Simulation summary

(0 0 1)-oriented MgZrRh surface in Pnma, 16.3 Å thick layer by HSE -> workfunction 3.44 eV
(1 1 0)-oriented MnNi2Ga3 surface in P4/mmm, 3.9 Å thick layer by PBEsol+DMFT -> max. long-lived d moment (PM state) 3.797 μ_B, largest instantaneous d-shell moment m_inst 3.895 μ_B
TiAu2 in I4/mmm, substitutional As impurity at the Au site, 1 out of 18 by r²SCAN -> electronic DOS in a window of about ±0.4 eV centered on the Fermi energy 0.553 states/eV per atom, DOS spin polarization near E_F 17.89 %, net μ_spin per cell 4.379 μ_B, max. atomic spin moment m_s 0.827 μ_B
PbSnSTe in P-1, neutral H interstitial, 32-atom cell by r²SCAN+SOC -> computed electronic gap between occupied and empty levels 0.000 eV
(1 0 0)-oriented GaAlN2 surface in Pca2_1, 8.2 Å thick layer by GGA-PBEsol -> ionisation energy 5.72 eV
(10-10)-oriented PbAl2ZrO6 surface in P-3m1, 9.0 Å thick layer by GGA-PBEsol -> surface energy per unit area 0.38 J m⁻²
Y2AgCu4Ga3 in C222, substitutional Sn impurity at the Ga site (4-fold site), 1 out of 9 by DFT-LDA -> electronic DOS in a window of about ±0.4 eV centered on the Fermi energy 0.532 states/eV per atom
Lu2ZrO5 in Cmcm, (001) surface, 10.7 Å film by HISS+SOC -> computed lowest direct band-gap energy E_dir 5.224 eV
Hf2MoFe3 in R-3m, substitutional W impurity at the Mo site, 1 out of 4 by PET-OMat-S (machine-learned potential) (remark: not the ground state) -> ΔE_sub -0.02 eV
Cs3KAg2Sb2 in Pm by DSH -> computed widest DOS gap near the Fermi level E_F 2.019 eV, computed electronic gap between occupied and empty levels 2.019 eV
Pd7Cu4Ga in P-3m1 by GGA-PBEsol -> electronic DOS in a window of about ±0.4 eV centered on the Fermi energy 0.652 states/eV per atom, elastic tensor component C11 287.3 GPa, elastic tensor component C12 158.1 GPa, elastic tensor component C13 109.2 GPa, elastic tensor component C33 337.2 GPa, elastic tensor component C44 31.74 GPa
Pt3B2 in R-3c by GGA-PBEsol -> volume per atom 12.1 Å3/atom
Cr2Pd9Sb in P4/mmm, neutral Cr vacancy, 24-atom cell by r²SCAN -> average outward movement of the atoms coordinating the defect site -0.021 Å, greatest distance moved by any host atom 0.152 Å
YB4 in P4/mbm, substitutional Ga impurity at the B site (site 1 of 3), 1 out of 32 by r²SCAN+SOC -> electronic DOS in a window of about ±0.4 eV centered on the Fermi energy 0.120 states/eV per atom
(0 1 0)-oriented PtSbSe surface in Pmn2_1, 5.2 Å thick layer by BEEF-vdW -> workfunction 4.31 eV
(10-10)-oriented CdSnCl6 surface in R-3, 9.0 Å thick layer by r²SCAN -> EA 5.87 eV
BaO, (10-10) film, about 8 Å thick, with Pb for the outermost Ba by HSE -> EA 2.66 eV
PbCdOCl2 in P2_1/c by HSE -> a-axis lattice constant 6.397 Å, b-axis lattice constant 12.34 Å, lattice parameter c 6.002 Å, calculated density 5.724 g/cm^3, average distance from each atom to its closest neighbor 2.358 Å, lattice parameter β (conventional cell) 95.32 degrees
wolframite NiWO4, substitutional Cl impurity at the O site (next to 1 Ni and 2 W), 1 out of 16 by optPBE-vdW (remark: not the ground state) -> computed widest DOS gap near the Fermi level E_F 0.548 eV, computed electronic gap between occupied and empty levels 0.000 eV [measured: undoped NiWO4 (wolframite, P2/c): band gap 2.97 eV]
(11-20)-oriented SrCoGe2 surface in R-3m, 4.0 Å thick layer by HSE -> computed band gap 0.00 eV
(0 0 1)-oriented Ir5Rh4 surface in Immm, 22.8 Å thick layer by MACE-MPA-0 (machine-learned potential) -> surface energy per unit area 2.81 J m⁻²
FeIr3 in Pm-3m, Rh substituting for Ir, 1 in 24 by GGA-PBEsol (remark: doubtful) -> ΔE_sub -0.95 eV
AuGaSe2 in P4_2/m by GGA-PBEsol -> lowest Γ-point phonon frequency excluding acoustic modes (imaginary reported as negative) 41.60 cm-1
Pt8In15Fe in F-43m by PBEsol+DMFT -> max. long-lived d moment (PM state) 2.758 μ_B, largest instantaneous d-shell moment m_inst 2.901 μ_B